First-principles data

1. Be₈GeSi₈Sb₁₅ (C2): HSEsol density 4.85 g/cm³, energy above competing phases 54 meV/atom